First-principles data

Within DFT (PBE), B19 MoIr (100) (#51) (11.1 Å thick) is found to have a mean nearest-neighbor separation of 2.666 angstrom, an extent of the slab's atomic coordinates along the surface normal of 8.789 angstrom and a min. internuclear distance of 2.642 angstrom.
The (100) surface plane of tetragonal Cu₃Si (tricopper silicide) (#139) (7.2 Å thick) was studied in DFT (PBEsol), where its mean nearest-neighbor separation equals 2.422 angstrom, its extent of the slab's atomic coordinates along the surface normal equals 5.294 angstrom and its min. internuclear distance equals 2.382 angstrom.
Within DFT (PBEsol), monoclinic InAl₂PAs₂ (010) (#8) (6.1 Å thick) is found to have a mean nearest-neighbor separation of 2.417 angstrom, an extent of the slab's atomic coordinates along the surface normal of 4.726 angstrom and a min. internuclear distance of 2.326 angstrom.
Within DFT (PBE), hexagonal MoAl₅ (101̄0) (#182) (4.3 Å thick) is found to have a mean nearest-neighbor separation of 2.651 angstrom, an extent of the slab's atomic coordinates along the surface normal of 2.978 angstrom and a min. internuclear distance of 2.619 angstrom.
Within DFT (PBE), rhombohedral ordered Cd₀.₅Hg₀.₅S₀.₅Se₀.₅ (112̄0) (#160) (6.5 Å thick) is found to have a mean nearest-neighbor separation of 2.556 angstrom, an extent of the slab's atomic coordinates along the surface normal of 4.726 angstrom and a min. internuclear distance of 2.503 angstrom.
Within DFT (PBE), the (110) surface of rock-salt InSe (Fm-3m) (6.3 Å film) is found to have a mean nearest-neighbor separation of 2.868 angstrom, an extent of the slab's atomic coordinates along the surface normal of 4.067 angstrom and a min. internuclear distance of 2.820 angstrom.
Within DFT (r2SCAN), orthorhombic ordered Zr₀.₅Ti₀.₅PtSi (100) (#31) (3.8 Å thick) is found to have a mean nearest-neighbor separation of 2.532 angstrom, an extent of the slab's atomic coordinates along the surface normal of 2.545 angstrom and a min. internuclear distance of 2.465 angstrom.
tetragonal ordered W₀.₅Mo₀.₅B (100) (#119) (6.2 Å thick) was studied in DFT (PBEsol), where its mean nearest-neighbor separation equals 2.042 angstrom, its extent of the slab's atomic coordinates along the surface normal equals 4.660 angstrom and its min. internuclear distance equals 1.808 angstrom.
Within DFT (PBE), BCT-zinc oxide (100) (5.6 Å thick) is found to have a mean nearest-neighbor separation of 1.891 angstrom, an extent of the slab's atomic coordinates along the surface normal of 3.140 angstrom and a min. internuclear distance of 1.876 angstrom.
A 2D sheet of monoclinic Mg₂SnBr₆ (#12) (2-layer slab) was studied in PBE+D3(BJ), where its mean nearest-neighbor separation equals 2.716 angstrom, its height difference Δz between the highest and lowest atoms equals 9.656 angstrom and its mean interlayer spacing ⟨d⟩ equals 6.321 angstrom.
Within DFT (PBE), trigonal Pb₄C₃Ge (112̄0) (#156) (7.9 Å thick) is found to have a mean nearest-neighbor separation of 2.327 angstrom, an extent of the slab's atomic coordinates along the surface normal of 7.344 angstrom and a min. internuclear distance of 2.177 angstrom.
Within PBE+D3(BJ), a 2D sheet of alpha-silver(II) fluoride (1-layer-thick film) is found to have a mean nearest-neighbor separation of 2.101 angstrom, a height difference Δz between the highest and lowest atoms of 1.836 angstrom, an a-axis length of 3.950 angstrom and a b-axis length of 5.981 angstrom.